Within DFT (r2SCAN), V$_2$MoCr$_2$ (R-3m) is found to have a states at the Fermi level per eV per atom of its element (V 3d) of 0.61, a states at the Fermi level per eV per atom of its element (Mo 4d) of 0.27 and a states at the Fermi level per eV per atom of its element (Cr 3d) of 0.41.
Sr$_3$LaBi$_4$Cu$_2$O$_{12}$ (P1) was studied in r²SCAN+U+rVV10, where its states at the Fermi level per eV per atom of its element (Sr 4d) equals 0.011, its states at the Fermi level per eV per atom of its element (La 5d) equals 0.026, its states at the Fermi level per eV per atom of its element (La 4f) equals 0.005, its states at the Fermi level per eV per atom of its element (Bi 6s) equals 0.015, its states at the Fermi level per eV per atom of its element (Bi 6p) equals 0.33 and its states at the Fermi level per eV per atom of its element (Cu 3d) equals 0.007.
Within r²SCAN+rVV10, BiSn3Se6 (P21/m) is found to have a states at the Fermi level per eV per atom of its element (Bi 6s) of 0.027, a states at the Fermi level per eV per atom of its element (Bi 6p) of 0.071, a states at the Fermi level per eV per atom of its element (Sn 5s) of 0.20, a states at the Fermi level per eV per atom of its element (Sn 5p) of 0.063 and a states at the Fermi level per eV per atom of its element (Se 4p) of 0.21.
Within DFT (r2SCAN), VCoIrZn (F-43m) is found to have a states at the Fermi level per eV per atom of its element (V 3d) of 0.75, a states at the Fermi level per eV per atom of its element (Co 3d) of 0.38, a states at the Fermi level per eV per atom of its element (Ir 5d) of 0.26 and a states at the Fermi level per eV per atom of its element (Zn 3d) of 0.011.
Ti$_6$C$_4$As (Cmcm) was studied in DFT (r2SCAN), where its states at the Fermi level per eV per atom of its element (Ti 3d) equals 0.36, its states at the Fermi level per eV per atom of its element (C 2p) equals 0.036, its states at the Fermi level per eV per atom of its element (As 4s) equals 0.001 and its states at the Fermi level per eV per atom of its element (As 4p) equals 0.027.
KAgAmTe$_3$ (Cmcm) was studied in r²SCAN+rVV10, where its states at the Fermi level per eV per atom of its element (Ag 4d) equals 0.15, its states at the Fermi level per eV per atom of its element (Am 6d) equals 0.11, its states at the Fermi level per eV per atom of its element (Am 5f) equals 1.04, its states at the Fermi level per eV per atom of its element (Te 5s) equals 0.006 and its states at the Fermi level per eV per atom of its element (Te 5p) equals 0.55.
Within DFT (r2SCAN), Y$_3$Ir$_2$Si$_3$ (Cmcm) is found to have a states at the Fermi level per eV per atom of its element (Y 4d) of 0.52, a states at the Fermi level per eV per atom of its element (Ir 5d) of 0.54 and a states at the Fermi level per eV per atom of its element (Si 3p) of 0.24.
Ti$_2$Pd$_2$Zn (P4/mbm) was studied in DFT (r2SCAN), where its states at the Fermi level per eV per atom of its element (Ti 3d) equals 0.91, its states at the Fermi level per eV per atom of its element (Pd 4d) equals 0.12 and its states at the Fermi level per eV per atom of its element (Zn 3d) equals 0.009.
Ti2Au8Zn (C2/m) was studied in DFT (r2SCAN), where its states at the Fermi level per eV per atom of its element (Ti 3d) equals 1.39, its states at the Fermi level per eV per atom of its element (Au 5d) equals 0.085 and its states at the Fermi level per eV per atom of its element (Zn 3d) equals 0.006.
Mg$_3$PdAl$_3$Sn$_2$ (P-62m) was studied in DFT (r2SCAN), where its states at the Fermi level per eV per atom of its element (Pd 4d) equals 0.036, its states at the Fermi level per eV per atom of its element (Al 3p) equals 0.15, its states at the Fermi level per eV per atom of its element (Sn 5s) equals 0.009 and its states at the Fermi level per eV per atom of its element (Sn 5p) equals 0.36.
Within DFT (r2SCAN), Co$_3$Ge (P6$_3$/mmc) is found to have a states at the Fermi level per eV per atom of its element (Co 3d) of 0.96, a states at the Fermi level per eV per atom of its element (Ge 4s) of 0.081 and a states at the Fermi level per eV per atom of its element (Ge 4p) of 0.24.
Within DFT (r2SCAN), Y$_2$Ru$_{12}$Si$_7$ (P-6) is found to have a states at the Fermi level per eV per atom of its element (Y 4d) of 0.47, a states at the Fermi level per eV per atom of its element (Ru 4d) of 1.28 and a states at the Fermi level per eV per atom of its element (Si 3p) of 0.19.